Crystal, Space group, Case, Theory, Remark, Result
ScInN2, R-3m, -3% uniaxial strain along [0001], r2SCAN, -, strain-induced change in total energy 11.57 meV/atom; tension-positive uniaxial stress -10.17 GPa
ordered Zn0.5Hg0.5Br2, -, "ultrathin sheet, in-plane ε_xx = ε_yy = +2.4%", LDA, doubtful, average electron effective mass 0.44 m₀